r2SCAN ΔSCF on r2SCAN+rVV10 geometries predicts that a Zr atom (in Cl3Zr; bonded to 3 Cl, and to 2 O of the surface) of the adsorbed product of the step O-H* + ZrCl4 → O-ZrCl3* + HCl on hydroxylated wurtzite ZnO(0001), with 5.6 bridging OH per nm² (coverage 0.92 per nm²) (remark: not checked against measurements; the slab has an unscreened polarization field; the product may have lower forms; less sure for a transition metal in a compound) has an initial-state contribution to the Zr 3d5/2 core-level shift relative to Zr bonded to 4 Cl in gas-phase ZrCl4 of -3.57 eV.